{"formula": "Hf₂MoZn₂", "sg": "Cmmm", "xc": "GGA-PBEsol", "formation energy from the elements [eV/atom]": -0.1}
{"formula": "AuS₃Ta", "sg": "Cmcm", "xc": "GGA-PBEsol", "formation energy from the elements [eV/atom]": -0.7}
{"formula": "AgInSe₂ (silver indium selenide)", "sg": "P2₁", "observed": "AgInSe2 (I-42d): formation enthalpy = -241.8 kJ/mol", "xc": "r2SCAN+rVV10", "remark": "doubtful: it includes the strain energy of another functional's geometry", "formation energy from the elements [eV/atom]": -0.5}
{"formula": "Ca₂MnO₈V₂", "sg": "C2/m", "xc": "rMS-RPBEl", "remark": "doubtful: it includes the strain energy of another functional's geometry", "formation energy from the elements [eV/atom]": -2.4}
{"formula": "Ba₄Cu₄SSe₄Te", "sg": "P1̄", "xc": "HSE", "formation energy from the elements [eV/atom]": -1.3}
{"formula": "MnTaTi₄", "sg": "C2/m", "xc": "r²SCAN", "formation energy from the elements [eV/atom]": 0.0}
{"formula": "Co₂Cs₄F₂S₃Se", "sg": "Cm", "xc": "GGA-PBEsol", "formation energy from the elements [eV/atom]": -1.3}
{"formula": "Fe₃Ni₂Pd₂Pt₂", "sg": "Cm", "xc": "r²SCAN", "formation energy from the elements [eV/atom]": -0.2}